1. RbTe2O4Cl in P4/mmm: r2SCAN+rVV10 formation energy -1.2 eV/atom
2. Rh2In2Pb in P-3m1: r²SCAN net magnetic moment 0.0 μB/atom
3. HfO2: polar orthorhombic HfO2 with 1 O, 1 Y and 2 H added, and 1 Hf removed, in charge state +1, structure e17511: PBEsol energy from the start 0.11 eV
4. 10^20.45 cm⁻³ Zn-doped GaAs from growth at 900 °C and anion share 0.65: r2SCAN log10 of the holes per cm³ 20.45, log10 of the solubility per cm³ 20.73, supersaturation -0.193 eV
5. ZrSi2-type hafnium disilicide, anion: Si: r²SCAN energy of hydrolysis to SiH4 -2.05 eV per H₂O
6. LuErCl6 in R-3, No. 148: r²SCAN formation energy -2.6 eV/atom
7. Si: silicon with 1 C, 2 N and 1 H added, and 1 Si removed, in charge state +1, structure bdf664: PBEsol energy from the start -1.57 eV
8. BeBaSi in P63/mmc, No. 194: GGA-PBE density 4.00 g/cm³, energy above competing phases 134 meV/atom, cohesive energy 3.56 eV/atom, states at Fermi level 0.43 per eV per atom
9. ZrAu2Zn in Fm-3m: r²SCAN formation energy -0.5 eV/atom
10. NaGe2AsCl14 in P-31c, No. 163: HSE calculated band gap 2.9 eV
11. copper(I) vanadate (Cu3VO4) in I-42m, No. 121: r2SCAN+rVV10 net magnetic moment 0.0 μB/atom
12. Pb4Sn2Ta2O13 in Imm2: r2SCAN+rVV10 formation energy -2.2 eV/atom